{"formula": "Si0.5Ge0.5(100), with OH on each dimer's Si and H on its Ge, on alternate sides of the row", "case": "band of the Si-O stretch of OH bonded to Si (mixed with the bend of OH bonded to Si; motion of the slab's own bonds; the lower in wavenumber of 2 such; 3 modes per cell) at the reacting site before the step O-H* + MoO2Cl2 → O-MoO2Cl* + HCl, 1.2 nm² cell", "xc": "PBEsol", "remark": "one random arrangement of the alloy", "harmonic wavenumber (intensity-weighted mean) [cm-1]": 782}
{"formula": "clean Ru(0001)", "case": "band of the C-H stretch of CH3 bonded to N (the lower in wavenumber of 2 such; 2 modes per cell) at the reacting site before the step SiMe3* → SiMe2* + Me* (earlier: SiMe3(NMe2) dissociates at its bond to NMe2), A_cell = 1.0 nm²", "xc": "rev-vdW-DF2", "remark": "such values missed their lab check in r2SCAN+rVV10", "harmonic wavenumber (intensity-weighted mean) [cm-1]": 2735}
{"formula": "(101) surface of α-cristobalite SiO2 with 4.9 Q³ silanols/nm²", "case": "band of the O-C stretch of CH3 bonded to O (the higher in wavenumber of 2 such; one mode per cell) at the reacting site after the step O-Hf(OMe)3* → O-HfH(OMe)2* + H2C=O (earlier: Hf(OMe)4 monomer binds at O-H and loses OMe as MeOH), A_cell = 1.6 nm²", "xc": "PBEsol", "remark": "such values missed their lab check in r2SCAN+rVV10; another conformer than in r2SCAN+rVV10; the product may have lower forms", "harmonic wavenumber [cm-1]": 1111}
{"formula": "cubic yttrium sesquioxide", "sg": "No. 206", "case": "complex formed by a Hf substitutional on Y and an Al substitutional on Y, charge -1, C1 symmetry, local vibrational mode: the highest of 2 found about its light atoms, mainly a stretch of O-Al", "xc": "PBEsol at r2SCAN's lattice", "remark": "its lab check passed, but had no case like this", "harmonic wavenumber [cm-1]": 695}